Calculated properties

According to r2SCAN+rVV10, DyPSeS3 (P-1) has a hole density of states mass of 1.8 m_e, an effective density of valence states at 300 K of 5.9e+19 per cm³ and a distance to the next valence band of 0.24 eV.
At the r2SCAN+rVV10 level, Sc(SH)S (Cmc2₁, orthorhombic) shows a hole density of states mass of 0.90 m_e, an effective density of valence states at 300 K of 2.1e+19 per cm³ and a distance to the next valence band of 0.16 eV.
At the r2SCAN+rVV10 level, Ca₂ICl₃ (C2/m, monoclinic) shows a hole density of states mass of 5.0 m_e, an effective density of valence states at 300 K of 2.8e+20 per cm³ and a distance to the next valence band of 0.01 eV.
According to r2SCAN+rVV10, ScAlCl₆ (C2, monoclinic) has a hole density of states mass of 3.1 m_e, an effective density of valence states at 300 K of 1.3e+20 per cm³ and a distance to the next valence band of 0.07 eV.
According to r²SCAN, Sb3O4F (Cc) has a hole density of states mass of 7.7 m_e, an effective density of valence states at 300 K of 5.4e+20 per cm³ and a distance to the next valence band of 0.45 eV.
At the r2SCAN+U+rVV10 level, AlCrO₂Cl₂ (Pmm2, orthorhombic) shows a hole density of states mass of 4.8 m_e, an effective density of valence states at 300 K of 2.6e+20 per cm³ and a distance to the next valence band of its spin of 0.32 eV.
According to r2SCAN+rVV10, Sr(OH)Br·4H₂O (P1̄, triclinic) has a hole density of states mass of 9.9 m_e, an effective density of valence states at 300 K of 7.9e+20 per cm³ and a distance to the next valence band of 0.17 eV.
According to r2SCAN+rVV10, HfGeSe4 (Cmc21) has a hole density of states mass of 0.59 m_e, an effective density of valence states at 300 K of 1.1e+19 per cm³ and a distance to the next valence band of 0.65 eV.
According to r2SCAN+U+rVV10, ZnMnCl₄ (P2/m, monoclinic) has a hole density of states mass of 7.8 m_e, an effective density of valence states at 300 K of 5.4e+20 per cm³ and a distance to the next valence band of its spin of 0.00 eV.
According to r2SCAN+rVV10, PbLa₂Br₈ (C2/m, monoclinic) has a hole density of states mass of 2.6 m_e, an effective density of valence states at 300 K of 1e+20 per cm³ and a distance to the next valence band of 0.42 eV.
According to r2SCAN+rVV10, TlPdH₂F₈ (P1̄, triclinic) has a hole density of states mass of 13 m_e, an effective density of valence states at 300 K of 1.2e+21 per cm³ and a distance to the next valence band of its spin of 0.47 eV.
At the r2SCAN+rVV10 level, BaV₂F₁₂ (C2, monoclinic) shows a hole density of states mass of 13 m_e, an effective density of valence states at 300 K of 1.2e+21 per cm³ and a distance to the next valence band of 0.05 eV.
At the r2SCAN+U+rVV10 level, KFe₂I₈ (C2/m, monoclinic) shows a hole density of states mass of 7.1 m_e, an effective density of valence states at 300 K of 4.8e+20 per cm³ and a distance to the next valence band of its spin of 0.00 eV.
At the r2SCAN+rVV10 level, GeNTe (Cm, monoclinic) shows a hole density of states mass of 3.0 m_e, an effective density of valence states at 300 K of 1.3e+20 per cm³ and a distance to the next valence band of 0.49 eV.
According to r2SCAN+rVV10, Cu2(OH)3Cl (P21/m) has a hole density of states mass of 4.5 m_e, an effective density of valence states at 300 K of 2.4e+20 per cm³ and a distance to the next valence band of its spin of 0.03 eV.
According to r2SCAN+rVV10, Hg₂ReO₅ (P1̄, triclinic) has a hole density of states mass of 3.3 m_e, an effective density of valence states at 300 K of 1.5e+20 per cm³ and a distance to the next valence band of 0.66 eV.